DFT results

When an N atom (in C2H6N; bonded to 2 C, and to Si of the surface) of reacted ZrCp(NMe2)3 (split into C9H17N2Zr (on O) and C2H6N (on Si)) on surface of dried amorphous SiO2, with exposed Si atoms under strain and 1.4 free OH per square nanometre (areal coverage of 0.69 per square nanometer) is calculated with PBEsol ΔSCF on r2SCAN+rVV10 geometries (remark: its lab check passed, but had no case like this; one small patch, and a learned potential made the glass; the surface is metastable, as it has a lower form; other products may be lower), the nitrogen 1s ionisation energy referred to the adsorbate-free surface's vacuum level after calibration against a single measured line is 404.27 eV. When an N atom (in C4H12NSi; bonded to H, C and Si; accepting an H bond from N) of the adsorbed product of the step N-H* + SiH2(NHtBu)2 → N-SiH2(NHtBu)* + tBuNH2 on β-Si3N4(0001) with 6.0 NH2 and 6.0 NH per nm² (coverage 0.67 per nm²) is calculated with PBEsol ΔSCF on r2SCAN+rVV10 geometries (remark: its lab check passed, but had no case like this; the product may have lower forms), the nitrogen 1s ionisation energy referred to the adsorbate-free surface's vacuum level after calibration against a single measured line is 402.49 eV and the EB(N 1s) − EB(substrate N 1s) is 1.94 eV. When an N atom (in C3H3N2; bonded to 2 C, and to 2 Mo of the surface) of reacted imidazole (split into C3H3N2 (on Mo) and H (on Mo)) on Mo(110) with half a monolayer of O adsorbed at three-fold hollows in a (2×1) pattern (areal coverage of 0.89 per square nanometer) is calculated with RPBE ΔSCF on r2SCAN+rVV10 geometries (remark: its lab check passed, but had no case like this; other products may be lower), the N 1s core-electron binding energy (CEBE) from EF on a scale anchored to one measured line is 399.07 eV. When an N atom (bonded to 2 H and N; donating an H bond to O) of intact adsorbed N2H4 on amorphous Al2O3 surface at a coverage of 7.2 OH per nm² (areal coverage of 0.90 per square nanometer) is calculated with r2SCAN ΔSCF on r2SCAN+rVV10 geometries (remark: one small patch, and a learned potential made the glass; the surface is metastable, as it has a lower form), the nitrogen 1s ionisation energy referred to the adsorbate-free surface's vacuum level after calibration against a single measured line is 406.24 eV. When an N atom (in C2H6N; bonded to 2 C, and to Si of the surface) of reacted Sn(NMe2)4 (split into C6H18N3Sn (on Co and Si) and C2H6N (on Si)) on (111)-oriented CoSi2 with a bare surface ending in the atomic planes Si, Co, Si (areal coverage of 0.91 per square nanometer) is calculated with r2SCAN ΔSCF on r2SCAN+rVV10 geometries (remark: its lab check passed, but had no case like this; other products may be lower), the N 1s core-electron binding energy (CEBE) from EF on a scale anchored to one measured line is 397.94 eV. We ran r2SCAN ΔSCF on r2SCAN+rVV10 geometries on a surface N atom (bonded to H and 3 Al; level with the adsorbate-free surface's top heavy atom) beside reacted HCl (split into Cl (on Al) and H (on N)) on pristine AlN (10-10) facet (areal coverage of 1.08 per square nanometer) (remark: its lab check passed, but had no case like this; other products may be lower) and found that its nitrogen 1s ionisation energy referred to the adsorbate-free surface's vacuum level after calibration against a single measured line is 402.25 eV, its EB(N 1s) − EB(substrate N 1s) is 1.14 eV, its initial-state N 1s chemical shift referenced to the substrate signal is 0.39 eV and its core-hole screening contribution to the N 1s BE shift relative to the substrate signal is 0.75 eV. We ran r2SCAN ΔSCF on r2SCAN+rVV10 geometries on an N atom (bonded to 2 H and C, and to Ru of the surface) of intact adsorbed MeNH2 on adsorbate-free Ru(0001) (areal coverage of 0.99 per square nanometer) (remark: its lab check passed, but had no case like this) and found that its N 1s core-electron binding energy (CEBE) from EF on a scale anchored to one measured line is 399.83 eV. When a surface N atom (bonded to 5 Ti, and to Al of the adsorbate; 0.2 Å above the adsorbate-free surface's top heavy atom) beside intact adsorbed AlCl3 on bare TiN(100) (coverage 0.86 per nm²) is calculated with RPBE ΔSCF on r2SCAN+rVV10 geometries (remark: its lab check passed, but had no case like this), the N 1s core-electron binding energy (CEBE) from EF on a scale anchored to one measured line is 397.31 eV and the EB(N 1s) − EB(substrate N 1s) is 0.09 eV. When θ-TaN(0001), with a full layer of NH in the places of the next N is calculated with RPBE ΔSCF on r2SCAN+rVV10 geometries (remark: its lab check passed, but had no case like this; an idealized termination), the EB(N 1s) in the bulk (interior line, EF = 0, calibrated to one experimental peak) is 398.02 eV. We ran PBEsol ΔSCF on r2SCAN+rVV10 geometries on an N atom (in C6H4N3; bonded to 2 N, and to Zr of the surface) of reacted benzotriazole (split into C6H4N3 (on Zr) and H (on O)) on hydroxylated monoclinic ZrO2(-111), with 4.5 bridging OH per nm² (coverage 0.75 per nm²) (remark: its lab check passed, but had no case like this; other products may be lower) and found that its nitrogen 1s ionisation energy referred to the adsorbate-free surface's vacuum level after calibration against a single measured line is 405.10 eV. When an N atom (bonded to 3 C; one of 2 alike) of intact adsorbed 1,3-dimethylimidazol-2-ylidene on adsorbate-free Cu(111) (areal coverage of 1.14 per square nanometer) is calculated with RPBE ΔSCF on r2SCAN+rVV10 geometries (remark: its lab check passed, but had no case like this; the hole is probably overscreened in this small cell), the N 1s core-electron binding energy (CEBE) from EF on a scale anchored to one measured line is 400.94 eV. When an N atom (in C4H10NSi; bonded to 2 C and Si) of reacted SiH3(NEt2) (split into C4H10NSi (on Ir) and 3 × H (on Ir)) on adsorbate-free Ir(111) (areal coverage of 0.98 per square nanometer) is calculated with RPBE ΔSCF on r2SCAN+rVV10 geometries (remark: its lab check passed, but had no case like this; other products may be lower), the N 1s core-electron binding energy (CEBE) from EF on a scale anchored to one measured line is 398.22 eV. We ran r2SCAN ΔSCF on r2SCAN+rVV10 geometries on an N atom (in C11H24N3Zr; bonded to 2 C and Zr, and to Ga of the surface) of reacted ZrCp(NMe2)3 (turned into C11H24N3Zr (with H from the slab, on Ga and O)) on amorphous InGaZnO4 surface at a coverage of 6.9 OH per nm² (areal coverage of 0.86 per square nanometer) (remark: its lab check passed, but had no case like this; one small patch, and a learned potential made the glass; the surface is metastable, as it has a lower form; other products may be lower) and found that its nitrogen 1s ionisation energy referred to the adsorbate-free surface's vacuum level after calibration against a single measured line is 403.68 eV. When a surface N atom (bonded to 2 H and Si, and to Mo of the adsorbate; 0.1 Å above the adsorbate-free surface's top heavy atom; one of 2 alike) beside reacted MoO2Cl2 (split into Cl2MoO (on N) and O (on Si)) on (2×1)-reconstructed Si(100) surface with one Si–NH2 and one Si–H per dimer, all Si–NH2 on the same side of the row (areal coverage of 0.85 per square nanometer) is calculated with PBEsol ΔSCF on r2SCAN+rVV10 geometries (remark: its lab check passed, but had no case like this; other products may be lower), the nitrogen 1s ionisation energy referred to the adsorbate-free surface's vacuum level after calibration against a single measured line is 403.12 eV. We ran r2SCAN ΔSCF on an N atom (bonded to 5 Ti at 1.98 to 2.35 Å; 2.5 Å from the defect's centre; in the electrode's outer plane) at interstitial N (1.7 Å into the monoclinic HfO2(010) from the electrode's outer plane) in a stack of metal-insulator-metal stack of monoclinic (010) HfO2 with (001) TiN electrodes and an additional oxygen dose of 3.7 × 10¹⁴ atoms/cm² (remark: atoms' shifts narrowly missed their lab check; one small model of the interface; includes a wider rearrangement of the stack) and found that its BE(N 1s) from the Fermi level after calibration against a single measured line is 396.36 eV and its shift in the nitrogen 1s binding energy from its average in the interior of the electrode in the structure without the defect is -0.80 eV.